Computed values

A complex of a phosphorus dopant on a silicon site and carbon on the silicon site in 4H-silicon carbide (4H polytype, charge 0, spin 1/2, on the quasi-cubic site of Si and the quasi-cubic site of Si, about C1 symmetry, nucleus: Si with 4 C at 1.88 to 1.89 Å, 2.67 Å from the atom with the most spin) was studied in HSE06 (remark: this charge is never the stable one), where its Voronoi atomic spin population ρ equals 0.038 electrons, its integrated s spin density inside the atomic PAW sphere equals 0.007 electrons, its p-orbital spin population in the atom's PAW sphere equals 0.008 electrons and its Nd↑ − Nd↓ in the atom's PAW sphere equals 0.006 electrons.
An osmium dopant on a hafnium site in monoclinic hafnium oxide (charge +2, spin 1, about C1 symmetry, nucleus: Hf with 7 O at 2.02 to 2.23 Å, 3.44 Å from the atom with the most spin) was studied in DD-PBE0 on HSE06 geometries, where its Voronoi atomic spin population ρ equals 0.004 electrons.
Within r2SCAN on HSE06 geometries, Cl on O's site next to Y on Zr's site in monoclinic ZrO2 (space group P21/c) (charge -1, spin 1/2, on the O site with 3 Zr at a mean 2.09 Å, about C1 symmetry, nucleus: Zr with 7 O at 2.06 to 2.29 Å, 3.11 Å from the atom with the most spin) is found to have a Voronoi atomic spin population ρ of 0.178 electrons.
Within DD-PBE0 on HSE06 geometries, a complex of germanium at a substitutional site and gold at a substitutional site in diamond cubic silicon (space group #227) (charge 0, spin 3/2, about C3v symmetry, nucleus: Si with 3 Si at 2.35 Å and 1 Ge at 2.38 Å, 3.96 Å from the atom with the most spin, mean of 3 alike) (remark: the ground state is unsure) is found to have a Voronoi atomic spin population ρ of 0.045 electrons.
Within DD-PBE0 on HSE06 geometries, a complex of a tungsten dopant on a hafnium site and a gallium dopant on a hafnium site in ordered Hf0.5Zr0.5O2 (space group #7) (polar orthorhombic phase, Hf and Zr in alternate (001) planes, charge 0, spin 1/2, about C1 symmetry, nucleus: W with 7 O at 1.89 to 2.28 Å, part of the defect and with the most spin) is found to have a Voronoi atomic spin population ρ of 0.745 electrons.